Computed values

Zn in place of one Ru atom 4.2 Å below the Ru/Si-terminated CsCl-type RuSi(110) surface by rev-vdW-DF2 → z(Zn) − z(top atoms of clean surface) -4.19 Å, distance of Zn from the ideal lattice position 0.06 Å, d_min(Zn–Si) 2.60 Å, d_min(Zn–Ru) 2.79 Å, AIM atomic charge q_Zn 0.26 e, largest atomic displacement in the host lattice 0.12 Å
Zn-doped W(100) (one substitutional dopant, site 4.6 Å below the surface) by rev-vdW-DF2 → z(Zn) − z(top atoms of clean surface) -4.66 Å, distance of Zn from the ideal lattice position 0.02 Å, d_min(Zn–W) 2.75 Å, AIM atomic charge q_Zn -0.03 e, largest atomic displacement in the host lattice 0.07 Å
Zn in place of one Al atom 2.2 Å below the Al/Ir-terminated IrAl(110) surface by rev-vdW-DF2 → z(Zn) − z(top atoms of clean surface) -2.28 Å, distance of Zn from the ideal lattice position 0.03 Å, d_min(Zn–Ir) 2.54 Å, d_min(Zn–Al) 2.98 Å, AIM atomic charge q_Zn 0.52 e, largest atomic displacement in the host lattice 0.03 Å
Zn-doped Mo(100) (one substitutional dopant, site 3.0 Å below the surface) by rev-vdW-DF2 → z(Zn) − z(top atoms of clean surface) -3.07 Å, distance of Zn from the ideal lattice position 0.04 Å, d_min(Zn–Mo) 2.72 Å, AIM atomic charge q_Zn -0.09 e, largest atomic displacement in the host lattice 0.16 Å